Compound, Symmetry, Theory, Shear modulus [GPa], Young's modulus of elasticity [GPa]
Sn3PtCs2, P-62m, r2SCAN+rVV10, 6, 16